Compound; Case; Functional; Remark; Surface stress along the cell's 5.01 Å edge (positive if tensile) [N/m]; Surface stress perpendicular to the cell's 5.01 Å edge (positive if tensile) [N/m]; Magnitude of the shear surface stress along the cell's 5.01 Å edge [N/m]
free-standing (001) slab of polar orthorhombic (Pca21) HfO2 with 2 cation layers; spontaneous polarization along c, positive termination takes up 1 OH⁻ and negative termination 1 H⁺, both per 26 Å²; r²SCAN+rVV10; not checked against measurements; 1.11; -0.65; 2.71